{"compound": "HfSiO4 in the amorphous state", "system": "reaction Hf-O + H2 → Hf-H + H-O of one molecule with one Hf-O bond, at a typical 2.06 Å bond making Hf–O–Hf angles of 111° and 115°, target Hf bonded to 6 O, leaving O to 3 Hf", "method": "r2SCAN+rVV10", "remark": "a learned potential made the glass", "ZPE correction to the energy of the reactant complex (relative to the isolated molecule and pristine glass) [eV]": 0.13}
{"compound": "W", "space_group": "#229", "system": "substitutional argon impurity", "method": "r2SCAN meta-GGA", "defect relaxation volume (216-site supercell) [Å3]": 2.6, "shortest defect–W distance [angstrom]": 2.78, "Q_Bader(Ar), defect atom [e]": -0.29}
{"compound": "(10-14)-oriented CoCl2 surface", "system": "reaction Co* + 2 Cl* + 2 NH3(g) → Co vacancy + CoCl2(NH3)2(g) at a top Co atom (originally bonded to 5 Cl), periodic surface cell, 1.49 nm² in area", "method": "r2SCAN+rVV10", "remark": "not checked against measurements; another spin state is close in energy", "overall ΔE per removed atom [eV]": 0.50}
{"compound": "Rh/TiC(100) (single adatom, bare surface)", "method": "transition-state theory on r2SCAN+rVV10", "remark": "this method missed its lab check on barriers", "hopping rate per path in the easiest direction at 25 °C [s⁻¹]": 4.7e+07, "hopping rate per path in the easiest direction at 100 °C [s⁻¹]": 4.6e+08, "hopping rate per path in the easiest direction at 250 °C [s⁻¹]": 6.3e+09, "hopping rate per path in the easiest direction at 400 °C [s⁻¹]": 2.7e+10}
{"compound": "SiO2 on Si0.75Ge0.25(110) strained to Si", "system": "Si dangling bond (backed by three Si, a centre of the Pb family) near the interface, 0.7 Å into the Si0.75Ge0.25 from interface 2, total charge 0, reaction: Si-H → bare Si + H in a nearby bond", "method": "r2SCAN + harmonic transition-state theory", "remark": "one path at one site in one model; only H's modes are counted; no tunnelling; the same calculation in HSE06 missed its lab check", "kH/kD for the forward reaction at 125 °C": 2.0, "kH/kD for the forward reaction at 400 °C": 1.7, "kinetic isotope effect on the reverse rate constant, kH/kD, at 125 °C": 1.9, "kinetic isotope effect on the reverse rate constant, kH/kD, at 400 °C": 1.6}
{"compound": "bare amorphous HfO2 substrate", "system": "reaction HfCl4 → HfCl3* + Cl*, 1.19 nm² of surface per supercell", "method": "optB88-vdW//r2SCAN+rVV10", "remark": "r2SCAN+rVV10 missed its lab check on barriers; an unconfirmed saddle; one patch of a glass that a learned potential made; other bonds change too", "saddle-point energy relative to the isolated reactants [eV]": -3.40}
{"compound": "substrate-free ZrO2 film 8 cation layers thick, cut parallel to the (100) plane of the tetragonal P42/nmc crystal", "system": "hkl in the 3.6 × 3.6 × 5.2 Å cell setting, 2 H2O/37 Å² adsorbed on each face", "method": "r2SCAN+rVV10", "remark": "not checked against measurements", "average surface M–O_3c bond length [angstrom]": 2.11, "⟨q_Bader⟩ of surface O_3c [e]": -1.31, "⟨M–OH⟩ bond length for surface OH on 1 metal center [angstrom]": 2.10, "average q_Bader of surface OH bound to 1 cation [e]": -0.71, "mean bond distance from surface OH to its 2 neighbouring cations [angstrom]": 2.25, "average Bader charge of surface OH bonded to 2 cations [e]": -0.71}
{"compound": "bare amorphous Al2O3 substrate", "system": "reaction SiMe3(NMe2) → SiMe3* + NMe2* (SiMe3(NMe2) = (dimethylamino)trimethylsilane), 1.11 nm² of surface per supercell", "method": "HSE06-D3(BJ)//r2SCAN+rVV10", "remark": "r2SCAN+rVV10 missed its lab check on barriers; one patch of a glass that a learned potential made", "activation barrier relative to the adsorbed state [eV]": 0.35, "saddle-point energy relative to the isolated reactants [eV]": -1.63}
{"compound": "the reaction CCHCHC(O)CHC* → CCHC(O)CHCC* + H* on Mo(110)", "method": "r2SCAN+rVV10//rev-vdW-DF2", "remark": "the same calculation in rev-vdW-DF2 missed its lab check", "activation energy from the adsorbed reactant [eV]": 0.88}
{"compound": "monoclinic (P21/c) HfO2 with La on 6.25% of the cation sites and compensating vacancies on 1.56% of the O sites", "system": "clamped to the polar phase's (001) plane at -2% biaxial strain, in its own lowest orientation, one quasi-random Hf30La2O63 cell", "method": "HSE06 on r2SCAN+rVV10 geometries", "remark": "not checked against measurements", "calculated E_gap (counting any defect levels) [eV]": 5.2}
{"compound": "AlN", "system": "gold replacing aluminum, charge state +1, 3 unpaired electrons", "method": "HSE06 (partly with r2SCAN force constants) + T-matrix", "remark": "not checked against measurements; the defect's scattering is probably a little low; a weak resonance can come from the cell's size; leaves out scattering by the defect's spin or reorientation; from a small supercell, whose images affect the defect strongly", "phonon-scattering resonance frequency f_res [THz]": 2.5}
{"compound": "gas-phase reaction S(OEt)2 → SH(OEt) + MeCHO", "method": "transition-state theory on ωB97M-V//PBE0-D3(BJ)", "remark": "not checked against measurements", "log10 k∞ (s⁻¹) at 200 °C": -12.4, "log10 k∞ (s⁻¹) at 300 °C": -7.8, "log10 k∞ (s⁻¹) at 400 °C": -4.7}
{"compound": "gas-phase dissociative electron attachment e⁻ + c-C3F6 → C3F5⁻ (SMILES F[C]1C(F)(F)C1(F)F) + F", "system": "parent molecule: hexafluorocyclopropane", "method": "ωB97M-V//ωB97X-D3(BJ)", "remark": "not checked against measurements", "thermodynamic energy threshold E_thr at 0 K [eV]": 2.27}
{"compound": "H-terminated Si0.5Ge0.5(100)-(2×1) (one H per dimer atom)", "system": "Mo atom (in Cl2HMoO; bonded to O, H and 2 Cl, and to Ge of the surface) of reacted MoO2Cl2 (split into Cl2HMoO (with H from the slab, on Ge) and O (on Si)), 0.82 nm⁻² coverage", "method": "r2SCAN ΔSCF on r2SCAN+rVV10 geometries", "remark": "not checked against measurements; one random arrangement of the alloy; other products may be lower; less sure for a transition metal in a compound", "Mo 3d5/2 core-level shift excluding final-state screening (vs. Mo coordinated to 2 O and 2 Cl in MoO2Cl2 gas) [eV]": -1.37}
{"compound": "methylated a-SiO2 (SiOCH model) with 2.8 Si-CH3 and 1.4 OH per nm²", "system": "reaction C-H* + RuO4 → C-(RuO4·H)* at a full inhibitor layer of 1,3-dimethylimidazol-2-ylidene (bound by IMe + H* → C5H9N2*; 0.7 per nm²), 1.45 nm² of surface per supercell", "method": "rev-vdW-DF2//r2SCAN+rVV10", "remark": "not checked against measurements; an unconfirmed saddle; one patch of a glass that a learned potential made; the slab may have a lower form", "saddle-point energy relative to the isolated reactants [eV]": 0.76, "activation barrier relative to the adsorbed state [eV]": 1.11, "ΔETS = ETS(with inhibitor) − ETS(without inhibitor), best site on each surface [eV]": -0.06}
{"compound": "gaseous tris(tert-butoxy)(hydroxy)silane (Si(OH)(OtBu)3)", "system": "Si atom (bonded to 4 O), isolated molecule", "method": "r2SCAN ΔSCF on r2SCAN+rVV10 geometries", "EB(Si 2p3/2) (E_vac = 0, calibrated to one experimental line) [eV]": 107.49, "EB(Si 2p3/2) − EB(Si 2p3/2 of Si bonded to 4 H in gas-phase SiH4) [eV]": 0.39, "ΔBE_initial(Si 2p3/2) vs. Si bonded to 4 H in SiH4(g) [eV]": 0.69, "final-state term of ΔBE(Si 2p3/2) vs. gas-phase SiH4 (reference Si bonded to 4 H) [eV]": -0.30}
{"compound": "a-InGaZnO4 obtained at a quenching rate of 3 K ps⁻¹", "system": "O atom (bonded to 1 In, 2 Ga and 1 Zn; 3.54 Å from the defect) at interstitial H (charge -1; as H on metal; nearest metals Zn at 1.8 Å, In at 1.9 Å, Zn at 2.5 Å, In at 3.4 Å and Zn at 3.5 Å)", "method": "r2SCAN meta-GGA", "remark": "not checked against measurements; a learned potential made the glass; usually not the lowest form at this charge; includes a lasting rearrangement of the glass; without the cell's charged background, about 0.2 eV higher per unit of positive charge; with the core hole its sign may differ", "initial-state chemical shift of the O 1s binding energy from its mean in the defect-free film [eV]": 0.60, "initial-state ΔBE(O 1s) vs. the same atom without the defect [eV]": 0.14}
{"compound": "AlClI3* → AlI3* + Cl* on Al/Ni-terminated NiAl(110)", "method": "RPBE//rev-vdW-DF2", "remark": "this method puts whole depositions too far uphill; an adsorbate has partly split", "surface reaction energy ΔE, each adsorbate in its own cell [eV]": 0.32}
{"compound": "adsorbate-free Rh(111)", "system": "surface Rh atom (bonded to 9 Rh, and to Zn of the adsorbate; level with the adsorbate-free surface's top heavy atom; one of 3 alike) beside reacted ZnMe2 (split into CH3Zn (on Rh) and CH3 (on Rh)), 1.01 nm⁻² coverage", "method": "PBEsol ΔSCF on r2SCAN+rVV10 geometries", "remark": "its lab check passed, but had no case like this; other products may be lower", "Fermi-referenced Rh 3d5/2 XPS binding energy calibrated to a single measured peak [eV]": 306.80, "Rh 3d5/2 chemical shift referenced to the substrate's own Rh 3d5/2 line [eV]": -0.41}
{"compound": "bulk Ru", "space_group": "P63/mmc", "system": "etch reaction Ru(s) + 2 Hhfac(g) → Ru(hfac)2(g) + H2(g)", "method": "rev-vdW-DF2//r2SCAN+rVV10", "remark": "only r2SCAN+rVV10 has a lab check's verdict", "overall ΔE per removed atom [eV]": 2.31}
{"compound": "gas-phase electron–LaHCl2 collision process yielding the LaCl2⁺ fragment ion, a neutral H atom and 2 free electrons", "method": "ωB97M-V//ωB97X-D3(BJ)", "remark": "not checked against measurements", "thermodynamic energy threshold E_thr at 0 K [eV]": 8.86}
{"compound": "rutile TiO2 with 3 Ga for Ti and 1 interstitial Ga in 12 formula units", "system": "lowest arrangement found, stress-free, space group P1, the ideal rutile cell's axes a ≤ b, single domain at 0 K and fixed strain", "method": "DFT-LDA", "remark": "the same calculation in r2SCAN+rVV10 missed its lab check; the rutile cell can't hold a distortion that may lower it; undoped rutile TiO2 comes out much too soft", "mean static relative permittivity": 64.0, "static dielectric tensor component εaa": 56.2, "zero-frequency dielectric constant for E ∥ b": 59.4, "c-axis static dielectric constant": 76.5}
{"compound": "gas-phase dissociation SiH2(NHtBu)⁺ → SiH(NHtBu) + H⁺", "method": "ωB97M-V//ωB97X-D3(BJ)", "remark": "not checked against measurements", "E_diss at 0 K [eV]": 9.37}
{"compound": "gaseous BaI2", "system": "name: barium diiodide", "method": "CCSD(T)//ωB97X-D3(BJ)", "remark": "not checked against measurements; probably a little low, as the bonds to iodine come out too short", "vertical electron affinity [eV]": 1.07, "vertical detachment energy of the anion [eV]": 1.18}
{"compound": "gaseous AlF3(thf)", "system": "name: trifluoro(tetrahydrofuran)aluminium", "method": "ωB97X-D3(BJ)", "zero-point vibrational energy [eV]": 3.496}
{"compound": "ZrSiO4 in the amorphous state", "system": "reaction Si-O + H2O → Si-OH + H-O of one molecule with one Si-O bond, attack on Si with 4 O ligands, at one bond of length 1.67 Å selected for a low TS, leaving O attached to 1 Si and 2 Zr at 98° and 105° relative to the bond", "method": "transition-state theory on r2SCAN+rVV10", "remark": "not checked against measurements; a learned potential made the glass; other bonds change too; includes the molecule's move from another atom, where it may react more easily; rough, as the saddle's unstable mode wasn't resolved; no tunnelling or back reaction", "decadic logarithm of the kinetic prefactor in s⁻¹ with the zero-point vibrational term at 25 °C": 13.6, "decadic logarithm of the kinetic prefactor in s⁻¹ with the zero-point vibrational term at 400 °C": 13.2, "decadic logarithm of the kinetic prefactor in s⁻¹ with the zero-point vibrational term at 900 °C": 13.1}
{"compound": "amorphous silicon oxycarbide with 9% C and no H (modelled as Si42C10O64)", "system": "one CO molecule", "method": "r2SCAN on r2SCAN+rVV10 geometries", "remark": "not checked against measurements; the glass is a bond-switching model; for the intact gas, which may also react with the glass", "energy of solution at the energetically preferred site (w.r.t. the free gas, negative means bound, median of 5 model cells) [eV]": -0.12}
{"compound": "4H-SiC", "space_group": "#186", "system": "fluorine–carbon defect pair (F_i–C_i), 4H polytype, charge -2, spin 1/2, about Cs symmetry, nucleus: Si with 5 C at 1.86 to 1.95 Å, 1.87 Å from the atom with the most spin", "method": "DD-PBE0 on HSE06 geometries", "∫(ρ↑ − ρ↓) dV over the atom's Voronoi cell [electrons]": 0.002}
{"compound": "wurtzite AlN with Zn on 12.5% of the cation sites and Zr on 12.5% of the cation sites", "system": "stress-free, one quasi-random Al36Zn6Zr6N48 cell, uniform polarization reversal through the layered hexagonal structure", "method": "r2SCAN+rVV10", "average displacement of the anions with respect to the cations [angstrom]": 1.125, "Z* of an anion averaged over its travel [e]": -2.98}
{"compound": "gaseous SiH2(OSiH3)⁻", "system": "singlet, anion of: dihydrido(siloxo)silicon", "method": "ωB97X-D3(BJ)", "Si–H distance (center to ligand) [angstrom]": 1.550, "Si–O distance (center to ligand) [angstrom]": 1.775, "H-Si-H angle (at the central atom) [degrees]": 92, "smallest H-Si-O angle (at the central atom) [degrees]": 97, "largest H-Si-O angle (at the central atom) [degrees]": 98}
{"compound": "shorted capacitor of polar (Pca21) Hf0.5Zr0.5O2 (001) on Ti-ended TiN(111) and under W(110)", "system": "8 cation planes thick, ordered alloy, rock-salt TiN and bcc W strained to fit the film, abrupt single-domain model, polarization counted from cubic fluorite, polarized away from the top interface, planes counted from the interface that the polarization points away from", "method": "r2SCAN+rVV10", "remark": "not checked against measurements; the film became distorted at an interface", "average cation charge from Bader analysis in cation layer 1 [e]": 2.41, "average cation charge from Bader analysis in cation layer 2 [e]": 2.67, "average cation charge from Bader analysis in cation layer 3 [e]": 2.67, "average cation charge from Bader analysis in cation layer 4 [e]": 2.67, "average cation charge from Bader analysis in cation layer 5 [e]": 2.67, "average cation charge from Bader analysis in cation layer 6 [e]": 2.64}
{"compound": "gas-phase ion-pair formation e⁻ + InH2(OMe) → InH2⁺ + OCH3⁻ + e⁻", "method": "ωB97M-V//ωB97X-D3(BJ)", "remark": "not checked against measurements", "thermodynamic energy threshold E_thr at 0 K [eV]": 8.49}